Calculated properties

CrBr2 (chromium dibromide) [P-3m1] was studied in PBE+D3(BJ), where its calculated density equals 4.746 g cm⁻³, its ⟨dNN⟩ equals 2.636 Å, its length of lattice vector a equals 3.762 Å, its c lattice constant equals 6.044 Å and its minimum distance from Cr to any other atom equals 2.636 Å. Measurements on CrBr2 (monoclinic, C2/m) find a density of 4.36 g/cm³.
Mn2ZnO4 [I4_1/a] was studied in PBEsol (remark: not the ground state), where its calculated density equals 5.366 g cm⁻³, its ⟨dNN⟩ equals 1.928 Å, its length of lattice vector a equals 6.025 Å, its c lattice constant equals 8.159 Å and its mean distance between the manganese site and the 4 closest atoms equals 1.924 Å. Experimentally, Mn2ZnO4 (hetaerolite, tetragonal, I41/amd) has a density of 5.18 g/cm³ (specific gravity of mineral).
CuGaSe2 (copper gallium selenide) [P4/mmm] was studied in LDA, where its calculated density equals 6.973 g cm⁻³, its ⟨dNN⟩ equals 2.567 Å, its length of lattice vector a equals 3.675 Å, its c lattice constant equals 5.135 Å and its minimum distance from Cu to any other atom equals 2.567 Å. As measured, CuGaSe2 (chalcopyrite, I-42d) has a density of 5.57 g/cm³ (X-ray density, X-ray diffraction).
Within LDA, Mg3Cd4HgTe8 [Pm] is found to have a calculated density of 5.491 g cm⁻³, a ⟨dNN⟩ of 2.769 Å, a length of lattice vector a of 7.825 Å, a length of lattice vector b of 4.543 Å, a c lattice constant of 14.84 Å and a conventional unit cell angle β of 90.00 deg.
Bi3SbS6 [R3m] was studied in PBE+D3(BJ), where its calculated density equals 6.254 g cm⁻³, its ⟨dNN⟩ equals 2.757 Å, its length of lattice vector a equals 3.979 Å, its c lattice constant equals 54.66 Å and its avg. 1NN shell distance (S site) equals 2.829 Å.
FeAu2Ni [P4/mmm] was studied in PBE (remark: not the ground state), where its calculated density equals 14.19 g cm⁻³, its ⟨dNN⟩ equals 2.721 Å, its length of lattice vector a equals 4.042 Å, its c lattice constant equals 3.644 Å and its mean distance between the gold site and the 12 closest atoms equals 2.767 Å.
Be2ZnCd3S6 [P1] was studied in PBEsol, where its calculated density equals 4.297 g cm⁻³, its ⟨dNN⟩ equals 2.224 Å, its length of lattice vector a equals 6.616 Å, its length of lattice vector b equals 6.621 Å, its c lattice constant equals 6.657 Å and its avg. 1NN shell distance (S site) equals 2.333 Å.
Within r2SCAN, SnGePb [Imm2] is found to have a calculated density of 6.681 g cm⁻³, a ⟨dNN⟩ of 2.718 Å, a length of lattice vector a of 4.544 Å, a length of lattice vector b of 13.58 Å, a c lattice constant of 6.421 Å and a mean distance between the lead site and the 4 closest atoms of 2.798 Å.
Within PBEsol, Hf2GeO6 [P-3m1] is found to have a calculated density of 9.523 g cm⁻³, a ⟨dNN⟩ of 2.099 Å, a length of lattice vector a of 3.516 Å, a c lattice constant of 8.562 Å and a mean distance between the germanium site and the 8 closest atoms of 2.092 Å.
HgCdZnTe3 [P3m1] was studied in PBE, where its calculated density equals 6.169 g cm⁻³, its ⟨dNN⟩ equals 2.776 Å, its length of lattice vector a equals 4.582 Å, its c lattice constant equals 11.27 Å and its mean distance between the mercury site and the 4 closest atoms equals 2.853 Å.
SrMgCuAs2 [P3m1] was studied in PBEsol, where its calculated density equals 4.842 g cm⁻³, its ⟨dNN⟩ equals 2.662 Å, its length of lattice vector a equals 4.188 Å, its c lattice constant equals 7.346 Å and its mean distance between the arsenic site and the 4 closest atoms equals 2.565 Å.
Na [I4/mmm] was studied in PBEsol, where its calculated density equals 1.052 g cm⁻³ and its ⟨dNN⟩ equals 3.612 Å. As measured, Na (bcc, Im-3m) has a density of 0.97 g/cm³.
Within PBEsol, ZrNi7Si8 [Cmmm] is found to have a calculated density of 6.327 g cm⁻³, a ⟨dNN⟩ of 2.405 Å, a length of lattice vector a of 7.466 Å, a length of lattice vector b of 13.38 Å, a c lattice constant of 3.820 Å and an avg. 1NN shell distance (Ni site) of 2.547 Å.
Within PBEsol, Cs2CuInCl6 [P-3m1] is found to have a calculated density of 3.969 g cm⁻³, a ⟨dNN⟩ of 2.741 Å, a length of lattice vector a of 7.226 Å, a c lattice constant of 6.079 Å and a mean distance between the indium site and the 6 closest atoms of 2.520 Å.
Pb2RuNbO6 [I4/m] was studied in PBE, where its calculated density equals 8.967 g cm⁻³, its ⟨dNN⟩ equals 2.146 Å, its length of lattice vector a equals 5.680 Å, its c lattice constant equals 8.086 Å and its mean distance between the lead site and the 12 closest atoms equals 2.850 Å.
Sc3InN4 [R-3m] was studied in PBE, where its calculated density equals 5.329 g cm⁻³ and its ⟨dNN⟩ equals 2.270 Å.